r2SCAN+U gives Fe12V5O26(PO4) (space group C2) a bulk modulus of 129 GPa.